Calculated properties

formula; symmetry; system; theory; remark; result
rhombohedral FeAlF6; #148; neutral aluminum vacancy, 32-atom cell; PBEsol+DMFT; -; "largest screened d-shell local moment in the paramagnetic phase 4.798 μB; highest instantaneous on-site magnetic moment of the d electrons 4.816 μB"
tetragonal CaCo2N2; #140; -; PBEsol+DMFT; -; "largest screened d-shell local moment in the paramagnetic phase 0.068 μB; highest instantaneous on-site magnetic moment of the d electrons 1.498 μB; m*/m_band 1.345"
monoclinic PtNiS4; #10; 2D sheet, 2 layers; PBEsol+DMFT; -; "largest screened d-shell local moment in the paramagnetic phase 0.042 μB; highest instantaneous on-site magnetic moment of the d electrons 1.112 μB"
SrAl4O7; C2/c; Mo substituting for Sr, 1 in 4; PBEsol+DMFT; -; "largest screened d-shell local moment in the paramagnetic phase 3.826 μB; highest instantaneous on-site magnetic moment of the d electrons 3.888 μB"
cubic MnCo2Al; #225; manganese-site lead, 12.5% Pb; PBEsol+DMFT; -; "largest screened d-shell local moment in the paramagnetic phase 3.332 μB; highest instantaneous on-site magnetic moment of the d electrons 3.537 μB"
hexagonal Hf6CoGa2; #189; hafnium-site molybdenum (13-fold site), 16.7% Mo; PBEsol+DMFT; -; "largest screened d-shell local moment in the paramagnetic phase 0.243 μB; highest instantaneous on-site magnetic moment of the d electrons 1.803 μB"
tetragonal NbVAl2; #123; vanadium-site chromium, 25% Cr; PBEsol+DMFT; -; "largest screened d-shell local moment in the paramagnetic phase 2.799 μB; highest instantaneous on-site magnetic moment of the d electrons 3.262 μB"
V4CoRu3; Im-3m; -; PBEsol+DMFT; -; "largest screened d-shell local moment in the paramagnetic phase 1.184 μB; highest instantaneous on-site magnetic moment of the d electrons 1.906 μB"
rhombohedral LaCuO3; -; -; PBEsol+DMFT; -; "largest screened d-shell local moment in the paramagnetic phase 0.108 μB; highest instantaneous on-site magnetic moment of the d electrons 0.941 μB"
tetragonal Zr2PdGe2; #127; -; PBEsol+DMFT; -; "largest screened d-shell local moment in the paramagnetic phase 0.015 μB; highest instantaneous on-site magnetic moment of the d electrons 0.787 μB; m*/m_band 1.007"
cubic TaCo2Al; #225; tantalum-site indium, 1 in 8; PBEsol+DMFT; -; "largest screened d-shell local moment in the paramagnetic phase 0.510 μB; highest instantaneous on-site magnetic moment of the d electrons 1.462 μB"
tetragonal NbMoO5; #129; -; PBEsol+DMFT; -; "largest screened d-shell local moment in the paramagnetic phase 0.367 μB; highest instantaneous on-site magnetic moment of the d electrons 1.591 μB; m*/m_band 1.322"
cubic La2O3; Ia-3; Mo substituting for La (site 1 of 2), 1 in 16; PBEsol+DMFT; -; "largest screened d-shell local moment in the paramagnetic phase 2.811 μB; highest instantaneous on-site magnetic moment of the d electrons 2.970 μB"
tetragonal CrAl4; #87; (001) surface plane, 10.3 Å film; PBEsol+DMFT; -; "largest screened d-shell local moment in the paramagnetic phase 3.519 μB; highest instantaneous on-site magnetic moment of the d electrons 3.756 μB"
Ni14GaAl; P4/mmm; neutral Ni vacancy (site 2 of 5), 32-atom cell; PBEsol+DMFT; -; "largest screened d-shell local moment in the paramagnetic phase 0.283 μB; highest instantaneous on-site magnetic moment of the d electrons 1.040 μB"
tetragonal Ba2MnO4; #139; -; PBEsol+DMFT; not the ground state; "largest screened d-shell local moment in the paramagnetic phase 2.974 μB; highest instantaneous on-site magnetic moment of the d electrons 3.178 μB"
CoMnS3; P21/m; (100) surface, 17.0 Å film; PBEsol+DMFT; -; "largest screened d-shell local moment in the paramagnetic phase 3.011 μB; highest instantaneous on-site magnetic moment of the d electrons 3.294 μB"
cubic Cs2NaCrF6; #225; -; PBEsol+DMFT; -; "largest screened d-shell local moment in the paramagnetic phase 2.932 μB; highest instantaneous on-site magnetic moment of the d electrons 3.014 μB"
orthorhombic Rh3Ni2Pt2; #63; -; PBEsol+DMFT; -; "largest screened d-shell local moment in the paramagnetic phase 0.300 μB; highest instantaneous on-site magnetic moment of the d electrons 1.305 μB; m*/m_band 1.457"
strontium pyrovanadate; -; slab cut parallel to the (110) plane, about 12 Å thick (on the ordered crystal's own axes), with Se for the outermost O; PBEsol+DMFT; -; "largest screened d-shell local moment in the paramagnetic phase 0.046 μB; highest instantaneous on-site magnetic moment of the d electrons 1.530 μB"
orthorhombic MoIr2Co; #38; iridium-site platinum (site 2 of 3), 1 in 16; PBEsol+DMFT; -; "largest screened d-shell local moment in the paramagnetic phase 0.411 μB; highest instantaneous on-site magnetic moment of the d electrons 1.768 μB"
Ti4CrAlC2; P-6m2; Mg substituting for Ti (site 1 of 2), 25% Mg; PBEsol+DMFT; -; "largest screened d-shell local moment in the paramagnetic phase 4.248 μB; highest instantaneous on-site magnetic moment of the d electrons 4.358 μB"
cubic MnRu2As; #225; -; PBEsol+DMFT; -; "largest screened d-shell local moment in the paramagnetic phase 3.527 μB; highest instantaneous on-site magnetic moment of the d electrons 3.690 μB"
CrMnAl; I4mm; (100) surface, 7.1 Å film; PBEsol+DMFT; -; "largest screened d-shell local moment in the paramagnetic phase 3.715 μB; highest instantaneous on-site magnetic moment of the d electrons 3.929 μB"